DFT results

## one Cu ad-atom on Cu(111) covered by 1.0 ML of pseudomorphic Rh
PBEsol results
remark: the same calculation in r2SCAN+rVV10 missed its lab check on metal adatoms; the added element's arrangement is assumed
adsorption energy from the free atom (negative if bound): -3.220 eV

## one Rh adatom on H-terminated Ru(0001) with H in every fcc hollow
rev-vdW-DF2 results
remark: the same calculation in r2SCAN+rVV10 missed its lab check on metal adatoms
adsorption energy from the free atom (negative if bound): -4.414 eV

## one Ru atom adsorbed on the W(110) slab with an applied equibiaxial tensile strain of 3%
r2SCAN+rVV10 results
remark: this method missed its lab check on metal adatoms
adsorption energy from the free atom (negative if bound): -6.751 eV

## lone molybdenum adatom on a pseudomorphic Cu monolayer film on Ir(111)
RPBE results
remark: the same calculation in r2SCAN+rVV10 missed its lab check on metal adatoms; the adatom is metastable, as it's lower once it enters or rearranges the surface; it's partly embedded in the top layer; the added element's arrangement is assumed
adsorption energy from the free atom (negative if bound): -2.779 eV